Q: What does RPBE give for BaAl2HfO6 (Imm2) (remark: doubtful: it includes the strain energy of another functional's geometry)?
A: The energy of formation is -2.82 eV/atom.

Task: estimate the MACE-MPA-0 (machine-learned potential) result for SnGe (F-43m).
Answer: energy of formation 0.02 eV/atom